Calculated properties

r2SCAN+SOC predicts that a Pd4Te(110) slab (space group P-42_1c, no. 114) (7.6 Å film) (remark: doubtful: it includes the strain energy of another functional's geometry) has a γ_surf of 1.18 J/m^2. HISS predicts that a Zr2TaMoC4(11-20) slab (space group R3m, no. 160) (6.4 Å film) (remark: doubtful: it includes the strain energy of another functional's geometry) has a γ_surf of 3.26 J/m^2.